## F-43m phase of BP with S-for-P substitution at 3.12% of the P positions (doping level 1.3×10²¹ cm⁻³), periodic array of neutral dopants, at the undoped r2SCAN lattice, site symmetry -43m
r²SCAN results
remark: not checked against measurements
mean nearest-neighbor distance of S: 1.993 Å
displacement of S from the lattice site: 0.00 Å
mean nearest-neighbor distance of the replaced atom in the undoped host: 1.964 Å